Simulation summary

Crystal; Symmetry; Case; Theory; Result
Hg3S7SeZn5; P3m1; -; DFT (r2SCAN); "a 3.950 Å; unit-cell edge length c 26.32 Å"
GeNi2Y; -; slab cut parallel to the (10-10) plane, film thickness ~10 Å, plane indexed on the ordered lattice; DFT (PBEsol); "a 4.046 Å; b-axis length 8.914 Å; average nearest-neighbor distance ⟨d_NN⟩ 2.449 Å; thickness d from the bottommost to the topmost atom 8.913 Å"